Relaxed structures from a DFT study of Se on P's site at the P core of the 30° Shockley partial in InP (F-43m)

They can include metastable forms and reference structures, such as a clean host or a free molecule. Learned potentials proposed many of the starting structures, and made any amorphous part.

The defect in the dipole's cell (In288P287Se, charge -1), relaxed in r2SCAN:
576
Lattice="22.3452 -20.4671 0.9988 21.172 20.4671 -0.9253 0 0 16.707" pbc="T T T"
P 13.01 9.789 -0.405
In 27.556 7.229 -0.254
P 27.524 9.786 -0.254
In 15.438 10.631 -0.273
In 29.918 10.671 -0.341
P 17.899 6.385 -0.228
P 25.15 6.378 -0.194
In 20.316 7.227 -0.191
P 20.291 9.783 -0.205
In 22.705 10.633 -0.199
P 15.469 13.193 -0.246
P 22.711 13.19 -0.158
In 17.893 14.042 -0.167
In 25.119 14.048 -0.193
In 25.222 3.822 -0.136
P 17.964 16.599 -0.071
P 25.157 16.602 -0.107
In 15.752 0.428 0.011
In 22.942 0.415 0.021
In 20.389 17.467 -0.045
P 13.374 -0.438 0.112
In 27.998 -2.982 0.233
In 13.499 -2.991 0.256
P 30.532 -7.234 0.391
P 32.976 -3.744 0.369
In 11.159 -6.436 0.461
In 32.951 -6.325 0.484
P 11.142 -3.901 0.485
P 8.745 -7.255 0.624
In 6.385 -2.981 0.772
In 35.416 -2.929 0.852
P 6.491 -0.434 0.978
In 4.134 0.441 0.987
P 42.946 -0.442 1.122
In 40.558 0.424 1.18
P 35.616 -0.397 1.284
P 4.422 2.99 1.255
In 6.885 3.79 1.338
P 6.934 6.362 1.432
In 35.927 3.886 1.521
P 35.973 6.437 1.559
In 9.367 7.195 1.617
P 11.887 2.916 1.747
P 33.522 3.128 1.691
In 31.15 7.299 1.703
P 31.132 9.845 1.73
In 11.797 10.67 1.665
P 9.791 -0.57 1.766
In 14.289 3.815 1.849
P 14.247 6.379 1.765
P 28.767 6.391 1.828
In 16.669 7.225 1.85
P 16.658 9.785 1.825
In 26.315 10.631 1.842
In 28.829 3.83 1.888
P 21.528 6.375 1.904
In 23.939 7.223 1.894
P 23.907 9.779 1.886
In 19.078 10.633 1.882
P 19.098 13.192 1.923
P 26.308 13.183 1.883
In 21.514 14.048 1.94
P 31.264 -0.455 1.977
P 19.182 2.975 1.951
P 26.431 2.97 1.956
In 21.595 3.819 1.966
P 21.576 16.605 2.036
In 23.992 17.475 2.006
P 16.909 -0.424 2.146
P 24.179 -0.444 2.104
In 19.316 0.422 2.112
In 26.578 0.416 2.069
In 12.051 0.37 2.176
P 19.529 -17.483 2.303
In 21.938 -16.621 2.26
P 22.01 -14.062 2.341
P 19.587 -7.238 2.349
In 21.998 -6.394 2.336
P 21.931 -3.839 2.255
In 17.075 -2.976 2.279
In 24.344 -2.995 2.266
In 33.507 0.661 2.334
In 17.203 -13.192 2.398
In 24.427 -13.213 2.351
P 24.449 -10.653 2.374
P 17.206 -10.638 2.422
In 19.613 -9.793 2.374
In 26.873 -9.815 2.421
P 26.861 -7.254 2.384
In 14.74 -6.379 2.429
P 14.676 -3.823 2.373
P 29.235 -3.843 2.354
In 31.653 -2.953 2.393
In 12.368 -9.78 2.549
In 29.282 -6.4 2.46
P 31.731 -10.692 2.563
P 12.338 -7.225 2.572
P 34.165 -7.22 2.601
In 9.911 -2.936 2.558
In 7.537 -6.426 2.73
In 36.599 -6.4 2.83
P 7.554 -3.89 2.819
P 36.658 -3.841 2.923
In 39.106 -3.011 3.024
P 2.996 -0.432 3.1
In 7.897 0.407 3.057
P 39.364 -0.462 3.248
In 0.604 0.432 3.164
In 36.975 0.371 3.355
P 8.112 2.953 3.453
P 37.099 2.955 3.572
P 10.586 6.318 3.737
In 34.773 7.282 3.656
In 10.572 3.731 3.758
In 32.381 3.991 3.806
P 32.346 6.52 3.794
In 13.002 7.212 3.834
P 13.01 9.788 3.774
In 29.928 10.661 3.836
In 27.559 7.238 3.918
P 27.527 9.792 3.922
In 15.434 10.637 3.903
P 15.459 13.2 3.931
P 15.529 2.969 3.969
P 30.038 2.969 3.963
In 17.951 3.816 4.025
In 25.219 3.821 4.036
P 17.891 6.374 3.95
P 25.154 6.378 3.979
In 20.309 7.221 3.986
P 20.289 9.779 3.972
In 22.703 10.633 3.978
P 22.715 13.191 4.02
In 17.885 14.042 4.013
In 25.125 14.051 3.986
In 30.125 0.388 4.104
P 22.817 2.968 4.06
P 17.948 16.6 4.118
P 25.175 16.61 4.08
In 20.372 17.467 4.133
P 27.736 -0.454 4.192
P 20.571 -0.438 4.183
In 15.651 0.419 4.22
In 22.967 0.415 4.177
P 23.137 -17.475 4.344
In 25.563 -16.62 4.347
In 20.712 -2.989 4.332
P 13.229 -0.43 4.347
In 18.318 -16.631 4.4
P 25.636 -14.06 4.441
In 20.801 -13.212 4.433
P 23.213 -7.246 4.43
In 18.374 -6.391 4.435
P 25.569 -3.851 4.372
P 18.31 -3.838 4.355
In 27.987 -2.997 4.416
P 18.393 -14.068 4.472
In 28.066 -13.223 4.508
P 20.818 -10.652 4.459
P 28.096 -10.656 4.521
In 16 -9.792 4.515
In 23.233 -9.804 4.459
P 15.971 -7.241 4.495
In 25.633 -6.408 4.461
P 32.989 -3.732 4.543
In 13.46 -2.976 4.465
P 13.597 -10.641 4.601
In 30.523 -9.802 4.631
P 30.535 -7.227 4.568
In 11.115 -6.352 4.665
In 32.954 -6.316 4.659
P 11.054 -3.78 4.694
P 8.736 -7.259 4.806
In 6.418 -3.005 4.938
In 35.455 -2.971 5.022
P 6.653 -0.445 5.126
In 33.59 0.655 5.131
In 4.247 0.435 5.18
P 42.89 -0.44 5.297
In 40.499 0.427 5.376
P 4.434 2.991 5.437
P 35.833 -0.473 5.487
In 6.873 3.834 5.515
P 6.929 6.394 5.613
In 35.953 3.894 5.674
P 35.98 6.441 5.728
In 9.366 7.207 5.795
In 11.797 10.673 5.841
P 11.835 2.882 5.929
P 33.565 3.105 5.863
P 14.231 6.356 5.945
In 31.143 7.298 5.903
P 31.131 9.839 5.916
In 14.266 3.787 6.029
In 28.817 3.831 6.029
P 28.76 6.39 6.001
In 16.657 7.212 6.026
P 16.651 9.775 5.998
In 26.315 10.624 6.02
P 19.196 2.974 6.122
P 26.422 2.968 6.128
In 21.606 3.82 6.141
P 21.531 6.375 6.078
In 23.942 7.222 6.067
P 23.906 9.777 6.062
In 19.073 10.624 6.057
P 19.095 13.183 6.096
P 26.302 13.176 6.066
In 21.51 14.044 6.114
P 31.468 -0.383 6.181
P 21.568 16.601 6.206
In 23.979 17.477 6.178
P 16.98 -0.439 6.257
P 24.154 -0.449 6.286
In 19.369 0.423 6.255
In 26.542 0.414 6.265
In 21.927 -16.619 6.437
P 21.929 -3.842 6.432
In 17.103 -2.99 6.438
In 24.34 -2.999 6.444
P 19.515 -17.481 6.48
P 22.005 -14.059 6.517
In 24.422 -13.206 6.527
P 19.586 -7.24 6.525
In 21.997 -6.396 6.512
P 14.716 -3.864 6.51
P 29.26 -3.818 6.528
In 12.097 0.384 6.536
In 17.21 -13.19 6.57
P 17.207 -10.637 6.597
P 24.45 -10.646 6.551
In 19.615 -9.794 6.55
In 26.875 -9.806 6.602
P 26.869 -7.243 6.562
In 14.761 -6.414 6.59
In 29.293 -6.382 6.636
In 31.682 -2.908 6.569
P 31.731 -10.684 6.741
In 12.38 -9.829 6.695
P 12.366 -7.286 6.683
P 34.162 -7.219 6.777
In 7.533 -6.447 6.916
In 9.932 -3.102 6.915
In 36.596 -6.403 7.019
P 7.529 -3.905 7.023
P 36.645 -3.845 7.129
In 39.084 -2.994 7.21
P 2.979 -0.428 7.232
In 0.593 0.436 7.303
In 7.663 0.437 7.317
P 39.303 -0.441 7.46
In 36.914 0.455 7.605
P 8.087 2.961 7.62
P 9.931 -0.633 7.768
P 37.097 3.01 7.762
In 34.768 7.263 7.833
P 10.577 6.317 7.913
P 13.007 9.787 7.949
In 10.563 3.733 7.952
In 32.365 3.9 7.955
P 32.355 6.452 7.962
In 12.997 7.211 8.011
In 29.915 10.645 8.018
P 15.561 2.972 8.135
P 29.998 2.998 8.129
P 17.899 6.386 8.125
In 27.555 7.22 8.099
P 20.288 9.782 8.149
P 27.519 9.775 8.1
In 15.435 10.628 8.079
P 15.465 13.19 8.107
In 30.175 0.45 8.211
P 22.821 2.967 8.239
In 17.973 3.833 8.193
In 25.225 3.82 8.216
P 25.149 6.374 8.158
In 20.317 7.227 8.161
In 22.702 10.63 8.154
P 22.703 13.186 8.198
In 17.889 14.04 8.186
In 25.111 14.039 8.165
P 27.782 -0.438 8.341
P 17.956 16.597 8.282
P 25.133 16.592 8.257
In 20.377 17.467 8.307
P 20.564 -0.436 8.368
In 15.862 0.436 8.358
In 22.96 0.413 8.365
P 23.131 -17.474 8.517
In 25.556 -16.615 8.523
P 18.313 -3.841 8.534
P 25.577 -3.842 8.548
In 20.714 -2.988 8.51
P 13.528 -0.491 8.456
In 18.329 -16.617 8.584
P 25.632 -14.056 8.615
In 20.802 -13.205 8.612
P 20.82 -10.646 8.638
In 23.234 -9.799 8.637
P 23.216 -7.241 8.608
In 18.374 -6.396 8.613
In 25.636 -6.4 8.638
In 13.554 -3.046 8.622
In 27.997 -2.983 8.586
P 18.393 -14.057 8.653
In 28.062 -13.222 8.697
P 28.093 -10.656 8.704
In 15.994 -9.805 8.694
P 15.971 -7.252 8.676
P 30.53 -7.228 8.747
P 32.975 -3.741 8.722
P 13.589 -10.654 8.78
In 30.52 -9.803 8.81
In 11.183 -6.573 8.82
In 32.95 -6.321 8.838
P 11.233 -4.061 8.837
P 8.742 -7.282 8.984
In 6.356 -3.005 9.123
In 35.416 -2.927 9.205
P 6.399 -0.448 9.32
In 4.064 0.463 9.381
P 42.928 -0.441 9.464
In 40.544 0.427 9.527
P 35.617 -0.394 9.635
P 4.408 3.001 9.621
In 6.869 3.812 9.707
P 6.926 6.376 9.798
In 35.926 3.885 9.876
P 35.971 6.436 9.915
P 9.982 -0.647 10.018
P 33.521 3.126 10.045
In 9.363 7.2 9.977
In 11.796 10.671 10.018
P 11.903 2.915 10.075
P 14.25 6.38 10.116
In 31.148 7.283 10.058
P 31.135 9.826 10.087
In 14.313 3.82 10.196
In 28.828 3.824 10.243
P 28.764 6.383 10.182
In 16.673 7.227 10.203
In 23.945 7.227 10.246
P 16.657 9.786 10.178
P 23.911 9.782 10.239
In 19.077 10.632 10.236
In 26.32 10.632 10.195
P 26.316 13.186 10.236
P 31.262 -0.455 10.332
P 19.2 2.978 10.299
P 26.429 2.967 10.31
In 21.608 3.826 10.317
P 21.534 6.38 10.255
P 19.091 13.19 10.277
In 21.507 14.044 10.295
In 26.577 0.413 10.424
P 21.556 16.6 10.39
In 23.966 17.471 10.365
P 17.009 -0.437 10.477
P 24.178 -0.443 10.461
In 12.264 0.397 10.464
In 19.39 0.429 10.459
In 21.93 -16.616 10.616
P 21.932 -3.838 10.61
In 17.125 -2.99 10.626
In 24.345 -2.995 10.62
P 19.522 -17.48 10.658
P 22.004 -14.058 10.695
In 24.421 -13.209 10.707
P 24.445 -10.649 10.73
In 19.612 -9.794 10.728
P 26.858 -7.251 10.742
P 19.586 -7.238 10.705
In 21.997 -6.393 10.69
P 14.742 -3.871 10.719
P 29.232 -3.841 10.709
In 31.652 -2.952 10.747
In 33.506 0.66 10.689
In 17.202 -13.193 10.753
P 17.204 -10.639 10.778
In 26.869 -9.812 10.784
In 14.772 -6.423 10.777
In 29.279 -6.398 10.816
In 9.984 -3.117 10.835
P 31.729 -10.689 10.918
In 12.391 -9.86 10.899
P 12.391 -7.323 10.912
P 34.163 -7.22 10.954
In 7.546 -6.423 11.085
In 36.597 -6.4 11.183
P 7.569 -3.874 11.164
P 36.655 -3.84 11.276
In 7.827 0.38 11.293
In 39.101 -3.009 11.378
P 2.923 -0.437 11.459
In 0.549 0.439 11.52
P 39.36 -0.46 11.601
In 36.972 0.373 11.71
P 8.152 2.905 11.773
P 37.095 2.957 11.929
In 34.777 7.271 12.023
In 10.609 3.715 12.111
P 10.591 6.304 12.083
P 13.009 9.788 12.125
In 32.381 3.987 12.162
P 32.347 6.515 12.152
In 13.005 7.213 12.185
In 29.927 10.657 12.187
P 15.556 2.976 12.315
P 30.037 2.967 12.319
P 17.901 6.383 12.302
P 25.155 6.379 12.333
In 20.319 7.227 12.339
In 27.56 7.236 12.272
P 20.294 9.784 12.325
P 27.527 9.791 12.275
In 15.434 10.637 12.256
In 22.708 10.636 12.331
P 15.457 13.201 12.284
In 25.127 14.053 12.336
P 22.819 2.97 12.416
In 17.973 3.827 12.372
In 25.221 3.823 12.391
P 22.717 13.193 12.372
In 17.882 14.042 12.368
P 25.177 16.609 12.421
In 15.772 0.428 12.527
In 22.976 0.418 12.541
In 30.123 0.387 12.461
P 17.942 16.599 12.473
In 20.363 17.466 12.491
P 13.392 -0.46 12.592
P 27.733 -0.453 12.55
P 20.581 -0.434 12.56
P 23.125 -17.472 12.701
In 25.551 -16.612 12.714
P 18.322 -3.838 12.725
P 25.565 -3.848 12.73
In 20.722 -2.986 12.693
In 18.314 -16.628 12.756
P 18.389 -14.064 12.83
P 25.63 -14.054 12.798
In 20.797 -13.208 12.79
P 20.814 -10.648 12.817
In 23.229 -9.801 12.815
P 23.21 -7.243 12.788
In 18.379 -6.392 12.797
In 25.63 -6.404 12.818
In 13.517 -3.015 12.786
In 27.984 -2.996 12.772
In 28.064 -13.231 12.882
P 28.096 -10.662 12.882
In 16.002 -9.797 12.878
P 15.978 -7.246 12.867
P 30.534 -7.229 12.923
P 32.988 -3.732 12.897
P 13.602 -10.653 12.982
In 30.522 -9.804 12.988
In 11.161 -6.453 12.975
In 32.953 -6.317 13.014
P 11.142 -3.905 12.955
P 8.747 -7.263 13.155
In 6.407 -2.965 13.278
In 35.454 -2.972 13.377
P 6.595 -0.414 13.432
In 4.202 0.433 13.508
In 33.591 0.653 13.486
P 42.871 -0.441 13.663
In 40.485 0.427 13.735
P 35.835 -0.473 13.843
P 4.436 2.985 13.786
In 6.904 3.762 13.866
In 35.952 3.895 14.035
P 6.942 6.341 13.963
P 35.98 6.443 14.098
In 9.369 7.188 14.147
P 33.564 3.104 14.219
In 11.795 10.668 14.194
Se 9.877 -0.61 14.333
P 11.893 2.923 14.271
P 14.248 6.381 14.294
In 31.143 7.304 14.258
P 31.132 9.846 14.27
In 14.308 3.822 14.378
In 28.817 3.834 14.385
P 21.534 6.379 14.433
P 28.761 6.393 14.356
In 16.672 7.228 14.378
In 23.945 7.226 14.422
P 16.658 9.787 14.351
P 23.912 9.782 14.416
In 19.079 10.631 14.411
In 26.32 10.632 14.373
P 19.099 13.188 14.449
P 26.312 13.186 14.414
P 31.469 -0.384 14.536
P 19.196 2.978 14.479
P 26.421 2.971 14.484
In 21.606 3.823 14.497
In 21.514 14.046 14.467
In 23.987 17.477 14.525
P 16.963 -0.428 14.641
In 19.358 0.427 14.628
In 26.54 0.416 14.624
P 21.574 16.603 14.557
P 24.151 -0.446 14.653
In 12.251 0.419 14.696
P 19.509 -17.481 14.835
In 21.921 -16.616 14.794
P 21.926 -3.838 14.798
In 17.102 -2.98 14.799
In 24.339 -2.996 14.804
P 22.002 -14.057 14.872
In 17.208 -13.187 14.931
In 24.418 -13.204 14.885
P 24.449 -10.644 14.905
In 19.613 -9.791 14.91
P 19.583 -7.235 14.891
P 26.869 -7.243 14.916
In 21.995 -6.393 14.872
P 14.711 -3.846 14.884
P 29.26 -3.819 14.883
In 31.681 -2.909 14.924
P 17.205 -10.633 14.964
In 26.874 -9.806 14.958
In 14.757 -6.4 14.952
In 29.293 -6.383 14.991
P 31.731 -10.698 15.092
In 12.378 -9.812 15.069
P 12.361 -7.266 15.067
P 34.161 -7.223 15.131
In 9.959 -3.137 15.099
In 7.54 -6.421 15.261
In 36.595 -6.405 15.373
P 7.542 -3.872 15.351
P 36.645 -3.847 15.484
In 39.084 -2.995 15.567
P 2.974 -0.431 15.579
In 0.592 0.436 15.66
In 7.795 0.376 15.661
P 39.304 -0.443 15.825
In 36.915 0.452 15.964
P 8.146 2.914 15.977
P 37.098 3.007 16.118
In 34.764 7.284 16.198
In 10.604 3.721 16.317
In 32.366 3.907 16.309
P 10.588 6.31 16.262
P 32.355 6.46 16.317
In 13.003 7.214 16.365
P 15.55 2.978 16.496
P 30.001 3.001 16.483
In 30.178 0.453 16.564
P 22.817 2.969 16.597
In 17.963 3.829 16.55
P 20.54 -0.432 16.743
P 27.786 -0.437 16.695
P 23.136 -17.474 16.867
In 18.329 -16.619 16.941
In 25.565 -16.618 16.873
P 18.294 -3.829 16.904
P 25.58 -3.842 16.903
In 20.7 -2.985 16.872
P 18.395 -14.058 17.009
P 25.636 -14.059 16.965
In 20.803 -13.206 16.969
In 28.072 -13.24 17.039
P 20.822 -10.647 16.993
In 23.235 -9.8 16.992
P 15.956 -7.231 17.046
P 23.219 -7.242 16.963
In 18.363 -6.385 16.975
In 25.637 -6.399 16.991
P 28.098 -10.67 17.051
In 15.987 -9.787 17.056
P 13.58 -10.628 17.157
In 30.522 -9.81 17.16
